{"compound": "monoclinic Cs2CeSnSe4", "space_group": "P2/m", "method": "r2SCAN+rVV10 shifted to the HSE06 gap", "refractive index at 589 nm (nearly perpendicular to the bc plane)": 2.61, "refractive index at 589 nm (at 8° from c)": 2.70, "refractive index at 589 nm (along b)": 3.11}
{"compound": "orthorhombic Sr2GaAsSe5", "space_group": "Cmc2_1", "method": "r2SCAN+rVV10 shifted to the HSE06 gap", "refractive index at 589 nm (along a)": 3.67, "refractive index at 589 nm (along b)": 3.00, "refractive index at 589 nm (along c)": 3.42}
{"compound": "monoclinic Fe10O11F9", "space_group": "Pm", "method": "r2SCAN+U shifted to the HSE06 gap", "refractive index at 589 nm (along b)": 2.64, "refractive index at 589 nm (at 41° from a)": 2.05, "refractive index at 589 nm (at 43° from c)": 3.39}
{"compound": "Tl3Bi2CrSe6", "space_group": "C2/m", "method": "r2SCAN+rVV10 shifted to the HSE06 gap", "refractive index at 589 nm (at 30° from c)": 4.60, "refractive index at 589 nm (along b)": 4.66, "refractive index at 589 nm (at 47° from a)": 4.70}
{"compound": "rhombohedral RbTl2AlF6", "space_group": "R-3m", "method": "r2SCAN shifted to the HSE06 gap", "refractive index at 589 nm (across c)": 1.66, "refractive index at 589 nm (along c)": 1.65}
{"compound": "orthorhombic BaCaZnO3", "space_group": "Cmcm", "method": "r2SCAN shifted to the HSE06 gap", "refractive index at 589 nm (along a)": 1.95, "refractive index at 589 nm (along b)": 1.93, "refractive index at 589 nm (along c)": 1.91}
{"compound": "monoclinic ZrSnSi2O7", "space_group": "C2", "method": "r2SCAN shifted to the HSE06 gap", "refractive index at 589 nm (at 21° from c)": 1.95, "refractive index at 589 nm (along b)": 2.00, "refractive index at 589 nm (at 11° from a)": 2.06}
{"compound": "monoclinic CsGa2P5O16", "space_group": "Pc", "method": "r2SCAN shifted to the HSE06 gap", "refractive index at 589 nm (at 18° from c)": 1.59, "refractive index at 589 nm (at 41° from a)": 1.60, "refractive index at 589 nm (along b)": 1.60}